First-principles data

a-InGaZnO4 (low density, 5.24 g/cc), O atom (bonded to 2 In and 1 Ga; 3.89 Å from the defect) at interstitial H (charge -1; as a hydroxyl; nearest metals Zn at 2.5 Å, In at 2.7 Å, In at 2.9 Å, Zn at 3.0 Å and In at 3.4 Å); LAK on r²SCAN geometries (remark: such values missed their lab check; a learned potential made the glass; the structure isn't a minimum in HSE06; it may ionize in a larger cell; metals trap two of the electrons, and in HSE06 such forms are almost never as stable as charge +1); C_Q(¹⁷O): 5.97 MHz